Simulation summary

Q: What does HSE give for Ru2HfSi [P4/mmm] (remark: doubtful: it includes the strain energy of another functional's geometry)?
A: The excess enthalpy over a mechanical mixture of Pm$\bar{3}$m RuSi and Pm$\bar{3}$m RuHf is -27.46 meV/atom.